DFT results

When B8C4Se3S [C2] is calculated with HSE06, the volume is 9.5 Å^3/atom.
We ran PBEsol on Al5 S8 Zn1 [I4̄m2] and found that its density of states N(E) averaged over approximately EF ± 0.4 eV is 0.170 states/eV per atom.
When MoNiP [Pnma] is calculated with PBEsol+DMFT, the largest local d moment surviving at long times in the paramagnet is 0.218 Bohr magnetons and the largest equal-time local magnetic moment of any d shell is 1.768 Bohr magnetons.
We ran PET-MAD-S 1.6 (machine-learned potential) on the Cu3Au-type TiPt₃(311) surface (4.7 Å thick layer) and found that its E_surf is 2.13 J m⁻².